Computed values

AgZnAlTe3 (space group Cm) was studied in PBEsol+U, where its volume per atom equals 29.2 Å³ per atom.
Within PET-OMat-S (machine-learned potential), In3As2 (space group R-3m) is found to have a volume per atom of 25.4 Å³ per atom.